DFT results

La2RhAu3Ga4 [P-4m2] by DFT-r2SCAN → colour parameter L* 79, a* value -1, b* value 6, CIELAB chroma C* 6